According to optB88-vdW//rev-vdW-DF2, the reaction NHNH* → 2 NH* on Mo(321) (remark: the same calculation in rev-vdW-DF2 missed its lab check) has an activation energy from the adsorbed reactant of 0.16 eV and a transition-state energy relative to the gas-phase reactant of -3.38 eV.
At the optB88-vdW//rev-vdW-DF2 level, the elementary step CH₃NCH₂* + * → CH₃NCH* + H* on C54-TiSi₂(111) with Si termination (remark: the same calculation in rev-vdW-DF2 missed its lab check) shows an activation energy from the adsorbed reactant of 0.92 eV and a transition-state energy relative to the gas-phase reactant of -0.80 eV.
At the optB88-vdW//rev-vdW-DF2 level, the reaction Mo((CH3)3CNH)((CH3)3CN)(NH)* → Mo((CH3)3CNH2)((CH3)3CN)N* on Mo/N-terminated β-Mo2N(001) (remark: the same calculation in rev-vdW-DF2 missed its lab check) shows an activation energy from the adsorbed reactant of 2.07 eV.
At the rev-vdW-DF2 level, the reaction Ru(chd)(CO)3* → Ru(CO)3* + chd* on Ru(0001) (chd: 1,3-cyclohexadiene) (remark: this method missed its lab check; only an estimate, as no saddle converged) shows an activation energy from the adsorbed reactant of 1.55 eV and a transition-state energy relative to the gas-phase reactant of -2.19 eV.
At the RPBE//rev-vdW-DF2 level, the reaction dmap* → CH3N(CH3)CH2CH(CH2)O* + H* on Al-terminated θ-CuAl2(001) (dmap: 1-dimethylamino-2-propoxide) shows an activation energy from the adsorbed reactant of 1.72 eV.
At the rev-vdW-DF2 level, the reaction Ti(CH3CH(CH3)O)(NH2)* → Ti(CH3CH(CH3)O)* + NH2* on N/Ti-terminated TiN(100) (remark: this method missed its lab check) shows an activation energy from the adsorbed reactant of 2.14 eV.
According to optB88-vdW//rev-vdW-DF2, the surface reaction CHCC(O)CHCCC_ads → CHCC(O)CHC_ads + C2_ads over Ir(211) (remark: the same calculation in rev-vdW-DF2 missed its lab check) has an activation energy from the adsorbed reactant of 1.20 eV.
According to rev-vdW-DF2, the surface reaction CCHCHC(O)CHC_ads → CHCHC_ads + CCHCO_ads over Rh(111) (remark: this method missed its lab check) has an activation energy from the adsorbed reactant of 0.86 eV.
At the RPBE//rev-vdW-DF2 level, acac loss from adsorbed AlH(acac), giving AlH* + acac*, on Cu(111) (acac: acetylacetonate) shows an activation energy from the adsorbed reactant of 2.42 eV.
According to RPBE//rev-vdW-DF2, surface decomposition of SiCl₃F* to SiCl₃* + F* on the Si termination of tetragonal-phase MoSi₂(112) (remark: the reactant is unbound in this method, so this means little) has an activation energy from the adsorbed reactant of 1.36 eV.
According to rev-vdW-DF2, decomposition of surface-bound CO to atomic C and O on the aluminum-terminated (100) facet of RuAl (remark: this method missed its lab check) has an activation energy from the adsorbed reactant of 0.68 eV and a transition-state energy relative to the gas-phase reactant of -0.18 eV.
According to rev-vdW-DF2, the reaction Al(MeCp)I2* → Al(MeCp)I* + I* on Al/Sc-terminated Al3Sc(111) (remark: this method missed its lab check) has an activation energy from the adsorbed reactant of 0.08 eV and a transition-state energy relative to the gas-phase reactant of -2.40 eV.